DFT results

According to harmonic transition-state theory on RPBE//rev-vdW-DF2, scission of surface-bound Al(C2H5)Cl2 into surface-bound AlCl2 and C2H5 on the Al/Ni termination of NiAl(110) has a log10 k<sub>fwd</sub> (s⁻¹) at 200 °C of 4.7, a log10 k<sub>fwd</sub> (s⁻¹) at 300 °C of 6.0, a log10 k<sub>fwd</sub> (s⁻¹) at 400 °C of 6.9, a lg(k<sub>rev</sub>/s⁻¹) at 300 °C, site-normalised, unit coverages of 9.2 and a base-10 logarithm of the reactive sticking coefficient at 300 °C of -6.7.
At the RPBE//rev-vdW-DF2 level, the Langmuir–Hinshelwood step N<sub>2</sub>H<sub>4</sub>* + Br* → NH<sub>2</sub>NH* + HBr* on the (110) surface of Mo precovered with 5.3 Br per nm² (periodic surface cell of 1.12 square nanometres) (remark: not checked against measurements; the layer rearranges into a higher form than its reference, and a lower one may exist) shows a ΔE<sub>r</sub> (each adsorbed species calculated separately) of 1.01 eV.
At the HSE06 level, monoclinic (P21/c) Hf0.5Zr0.5O2 with Be on 9.38% of the cation sites and compensating vacancies on 4.69% of the O sites (stress-free, one quasi-random Zr15Hf14Be3O61 cell) (remark: not checked against measurements) shows a theoretical band gap E<sub>g</sub> (counting any defect levels) of 5.17 eV.
At the ωB97M-V//r²SCAN+rVV10 level, the reaction O-H* + Ru(PhEt)(Et-chd) → O-Ru(PhEt)(Et-chd·H)* (Ru(PhEt)(Et-chd) = (1-ethyl-1,4-cyclohexadiene)(ethylbenzene)ruthenium) on a-Ta<sub>2</sub>O<sub>5</sub> with a surface OH coverage of 4.7 per nm² (1.27 nm² periodic slab model) (remark: r2SCAN+rVV10 missed its lab check on barriers; a lower path may exist; a structure isn't fully relaxed; one patch of a glass that a learned potential made; the slab has a lower form) shows an activation barrier relative to the adsorbed state of 0.60 eV and a transition-state energy referenced to the reactants at infinite separation of -1.01 eV.
According to HSE06 on r²SCAN geometries, the 24 In atoms in amorphous InGaZnO4 (defect-free, quenched sample 1) (remark: such values missed their lab check, which had only other elements; a learned potential made the glass) has a ¹¹⁵In C_Q magnitude averaged over all sites of 226 MHz, a mean absolute ¹¹⁵In quadrupolar coupling constant C_Q over the 16 sites coordinated by 5 O atoms of 249 MHz and a mean absolute ¹¹⁵In quadrupolar coupling constant C_Q over the 8 sites coordinated by 6 O atoms of 180 MHz.
According to rev-vdW-DF2//r²SCAN+rVV10, the reaction HfCl4 → HfCl4 (which only trades Cl with the surface, and is left with no bond to it) on Si(100)-(2×1), with one Cl on each dimer atom (1.18 nm² cell) (remark: r2SCAN+rVV10 missed its lab check on barriers) has an activation barrier relative to the adsorbed state of 0.81 eV and a transition-state energy referenced to the reactants at infinite separation of 0.52 eV.
According to r²SCAN-D4//ωB97X-D3(BJ), gaseous Zr(SiH3)(OMe)3 (name: trimethoxo(silyl)zirconium) (remark: not checked against measurements) has a vertical IE of 8.12 eV, an adiabatic ionisation potential (AIP) of 7.48 eV, an adiabatic electron affinity E<sub>ea</sub> of 0.19 eV and a first VDE of the corresponding monoanion of 1.05 eV.
According to RPBE//r²SCAN+rVV10, the reaction La* + F* + C2H6(g) → La(C2H5)* + HF(g) at a top La atom (originally bonded to 9 F) on LaF<sub>3</sub>(0001) slab (in-plane supercell area: 1.33 nm2) (remark: not checked against measurements) has an energy of reaction for ligand uptake of 3.29 eV.